Calculated properties

| crystal | symmetry | system | measured | method | remark | result |
|---|---|---|---|---|---|---|
| cubic Al$_{4}$TiSc | F$\bar{4}$3m, No. 216 | - | - | r²SCAN | - | mean atomic volume 16.9 Å³ per atom |
| monoclinic NiLuLa$_{2}$O$_{6}$ | P2$_{1}$/c, No. 14 | - | - | r²SCAN | the crystal is unstable | ΔE for O$_{2}$ release 0.53 eV per molecule |
| tetragonal HgCs$_{2}$F$_{4}$ | I4/mmm, No. 139 | - | - | r2SCAN+rVV10 | - | incompressibility 39 GPa |
| Na7Zn2Te | R3m | - | - | GGA-PBE | - | mass per unit volume 2.29 g cm⁻³; energy relative to the most stable decomposition products 60 meV/atom; cohesive energy E$_{c}$ 1.46 eV atom⁻¹; density of states at the Fermi energy 0.29 per eV per atom |
| MnAlSi | P4/nmm | double counting: fixed, kelvin: 600 | - | PBEsol+DMFT at 600 K with a fixed double counting, paramagnetic | - | DMFT gap in the paramagnetic phase 0.3 eV; maximum persistent local magnetic moment along one axis in the paramagnetic state (DMFT) 0.1 Bohr magnetons; largest unscreened (instantaneous) local moment along one axis within DMFT 1.74 Bohr magnetons |
| orthorhombic Ni$_{5}$LaSb$_{3}$ | Cmcm, No. 63 | - | - | r²SCAN | - | ΔE$_{f}$ -0.42 eV atom⁻¹ |
| orthorhombic AlRhTh | Pnma, No. 62 | - | - | r²SCAN | - | total magnetic moment per atom 0.00 μB/atom |
| trigonal CsScS$_{2}$O$_{8}$ | P$\bar{3}$, No. 147 | - | - | r²SCAN | - | total magnetic moment per atom 0.00 μB/atom |
| rhombohedral YAgS$_{2}$ | R$\bar{3}$m, No. 166 | no spin | - | r2SCAN+rVV10 | - | mass per unit volume 5.13 g cm⁻³; cohesive energy E$_{c}$ 4.96 eV atom⁻¹ |
| tetragonal Mn$_{2}$ThSi$_{2}$ | I4/mmm, No. 139 | - | - | r²SCAN | - | total magnetic moment per atom 0.00 μB/atom |
| orthorhombic Mn$_{2}$CdO$_{3}$ | Imm2, No. 44 | start: HSE06 | - | spin-polarised G0W0@HSE06 (with PBE+U's spin-orbit coupling added) | - | QP band gap E$_{g}$ (G0W0/HSE06, with SOC) 1.56 eV; CBM spin splitting (G0W0+SOC, HSE06 starting point) 0.00 eV; separation between the CBM and the lowest empty d state in spin-orbit-corrected one-shot GW starting from HSE06 4.51 eV |
| ZrOsIr4 | P4/mmm | - | - | r²SCAN | - | ΔE$_{f}$ -0.51 eV atom⁻¹ |
| tetragonal Ni$_{2}$Sr$_{2}$NaN$_{3}$ | I4/mmm, No. 139 | - | - | r²SCAN | - | computed band gap 0.11 eV |
| B1 cesium bromide | - | - | CsBr (Pm-3m): formation enthalpy = -2.103 eV/atom (298 K) | GGA-PBE | - | ΔE$_{f}$ -1.81 eV atom⁻¹ |
| trigonal Nb$_{7}$Si$_{2}$O$_{11}$ | P$\bar{3}$m1, No. 164 | - | - | r²SCAN | - | ΔE$_{f}$ -2.37 eV atom⁻¹ |
| RuOF3 | Cmcm | - | - | r2SCAN+rVV10 | - | largest local moment 1.15 Bohr magnetons; magnetization 0.00 T; E(lowest non-FM order) − E(FM) -176.9 meV per magnetic atom |